Compound; Symmetry; Functional; Result
lead tellurate (PbTeO4); C2/c, no. 15; a calculation of effective masses (r2SCAN on HSE06's structure, without spin-orbit coupling); "lowest hole effective mass in any crystal direction 1.28 m0; highest hole effective mass in any crystal direction 7.84 m0; energy separation to the next band at the valence band maximum 0.47 eV; smallest splitting between the lowest and next conduction bands near the conduction band minimum 1.79 eV; smallest energy separation to the next band among states near the valence band maximum 0.29 eV"
Sr2AlSbO6; Fm-3m, no. 225; a calculation of effective masses (r2SCAN on HSE06's structure, without spin-orbit coupling); "lowest hole effective mass in any crystal direction 1.71 m0; highest hole effective mass in any crystal direction 1.71 m0; energy separation to the next band at the valence band maximum 0.00 eV; min[E_CB2(k) − E_CB1(k)] for k near the CBM (r2SCAN) 2.79 eV; smallest energy separation to the next band among states near the valence band maximum 0.00 eV"